Computed values

| crystal | space group | functional | atomic volume [Å3/atom] |
|---|---|---|---|
| orthorhombic Rb4OSe | No. 70 | r²SCAN+rVV10 | 33.6 |
| orthorhombic La4FeSn | No. 71 | r²SCAN | 30.4 |